Calculated properties

| formula | case | theory | remark | ΔE‡ relative to the adsorbed reactants [eV] | energy of the transition state with respect to the infinitely separated reactants [eV] | backward barrier [eV] | effective activation energy Ea,eff (greatest rise from any state to any later state) [eV] |
|---|---|---|---|---|---|---|---|
| a-SiO2 with 4.1 F atoms/nm² | etch step (*O)3SiF + CF4(g) → (*O)2SiF2 + *OCF3 (CF4 breaking the Si-O back bond), Si center, neighbors before reaction F (1.56 Å), O (1.61 Å), O (1.62 Å) and O (1.64 Å), scission of the 1.64 Å bond, 1.45 nm² cell | HSE06-D3(BJ)//r²SCAN+rVV10 with a CCSD(T) cluster correction | r2SCAN+rVV10 missed its lab check on barriers; one patch of a glass that a learned potential made; one site of one small amorphous model; the surface is metastable, as it has a lower form | 3.74 | 3.50 | 4.82 | 3.74 |